porous OSG low-k dielectric (SiCOH) with Si:CH3 = 3:2 (represented by Si27C18O45H54), reaction Si-CH3 + H2 → Si-H + CH4 of one molecule with one Si-CH3 bond, at one 1.83 Å bond picked for a low product, with the attacked Si bonded to 3 O and 1 C, and the leaving C to 3 H and 1 Si at angles of 110°, 110° and 111° to the bond, with the molecule beside it, before it reacts by r2SCAN+rVV10 (remark: the glass is a bond-switching model) → net Bader charge of the silicon atom under attack 3.16 e, net Bader charge on the departing C -0.76 e, Bader charge of the molecule's attacking hydrogen -0.02 e, Bader charge on the transferred H atom 0.02 e
hydrogenated amorphous silicon carbonitride (SiCN:H) with 39% H (modelled as Si36N22C28H54), reaction Si-CH3 + H2O → Si-OH + CH4 of one molecule with one Si-CH3 bond, at one 1.86 Å bond picked for a low transition state, with the attacked Si bonded to 3 N and 1 C, and the leaving C to 3 H and 1 Si at angles of 109°, 112° and 113° to the bond, with the molecule beside it, before it reacts by r2SCAN+rVV10 (remark: the glass is a bond-switching model) → net Bader charge of the silicon atom under attack 3.03 e, net Bader charge on the departing C -0.72 e, net Bader charge on the reacting molecule's O -1.23 e, Bader charge on the transferred H atom 0.60 e
hydrogenated amorphous silicon carbide (a-SiC:H, 42 at.% H, Si40C44H60 cell), reaction Si-CH3 + HCl → Si-Cl + CH4 of one molecule with one Si-CH3 bond, at one 1.89 Å bond picked as typical, with the attacked Si bonded to 3 C and 1 Si, and the leaving C to 3 H and 1 Si at angles of 107°, 107° and 119° to the bond, at the transition state by r2SCAN+rVV10 (remark: the glass is a bond-switching model; the highest of 2 saddles) → net Bader charge of the silicon atom under attack 1.75 e, net Bader charge on the departing C -0.13 e, net Bader charge on the reacting molecule's Cl -0.74 e, Bader charge on the transferred H atom -0.08 e
amorphous SiO2, reaction Si-O + H2S → Si-SH + H-O of one molecule with one Si-O bond, at one 1.61 Å bond picked as typical, with the attacked Si bonded to 4 O, and the leaving O to 2 Si at an angle of 158° to the bond, in the product by r2SCAN+rVV10 (remark: a learned potential made the glass) → net Bader charge of the silicon atom under attack 3.13 e, net Bader charge on the departing O -1.46 e, net Bader charge on the reacting molecule's S -0.65 e, Bader charge on the transferred H atom 0.64 e
amorphous Si-O-C network in which 9% of the atoms are C and none are H (model stoichiometry Si42C10O64), reaction Si-C + H2O → Si-OH + H-C of one molecule with one Si-C bond, at one 1.98 Å bond picked for a low product, with the attacked Si bonded to 3 O and 1 C, and the leaving C to 4 Si at angles of 108°, 108° and 120° to the bond, before the molecule comes by r2SCAN+rVV10 (remark: the glass is a bond-switching model) → net Bader charge of the silicon atom under attack 3.09 e, net Bader charge on the departing C -2.77 e
amorphous Si2N2O, reaction Si-O + HCl → Si-Cl + H-O of one molecule with one Si-O bond, at one 1.64 Å bond picked as typical, with the attacked Si bonded to 1 O and 3 N, and the leaving O to 2 Si at an angle of 126° to the bond, at the transition state by r2SCAN+rVV10 (remark: a learned potential made the glass) → net Bader charge of the silicon atom under attack 2.97 e, net Bader charge on the departing O -1.46 e, net Bader charge on the reacting molecule's Cl -0.73 e, Bader charge on the transferred H atom 0.64 e
amorphous SiO2 (OH/Si = 1/6, modeled as Si36O75H6), reaction Si-OH + NH3 → Si-NH2 + H2O of one molecule with one Si-OH bond, at one 1.62 Å bond picked for a low product, with the attacked Si bonded to 4 O, and the leaving O to 1 H and 1 Si at an angle of 114° to the bond, in the product by r2SCAN+rVV10 (remark: the glass is a bond-switching model) → net Bader charge of the silicon atom under attack 3.22 e, net Bader charge on the reacting molecule's N -1.60 e